Within r²SCAN, TiCu5Au4 (C2/m) (remark: doubtful) is found to have a mixing enthalpy with respect to C2/m TiAu9 and C2/m TiCu9 of -53.58 meV/atom.